| Formula | System | Theory | Remark | Mean Hf polar displacement ⟨u_a⟩ [Å] | Polar displacement parallel to b averaged over hafnium sites [Å] | Average c-axis polar displacement of hafnium atoms [Å] | Ionic polarization P_ion (nominal charges) [μC cm⁻²] |
|---|---|---|---|---|---|---|---|
| 8-formula-unit SrHfO3 perovskite supercell with 1 Na substituted for Sr and 1 F for O | lowest arrangement found, stress-free, space group Pm, pseudocubic axes a ≤ b ≤ c | PBEsol | not checked against measurements; includes local shifts around the defects | 0.021 | 0.009 | 0.000 | 2.4 |